Computed values

Calculations on a Zn atom (bonded to 4 O; 2.57 Å from the defect) at interstitial H (charge +1; as a hydroxyl; nearest metals Zn at 2.6 Å, Zn at 2.6 Å, In at 2.8 Å, In at 2.9 Å and Ga at 3.2 Å) in amorphous InGaZnO4 of low density (5.24 g/cm³) with r2SCAN (remark: not checked against measurements; a learned potential made the glass; without the cell's charged background, about 0.2 eV higher per unit of positive charge; with the core hole its sign may differ) yield an initial-state chemical shift of the Zn 1s binding energy from its mean in the defect-free film of 0.14 eV and an initial-state Zn 1s core-level binding energy shift relative to the same atom in the defect-free structure of 0.21 eV.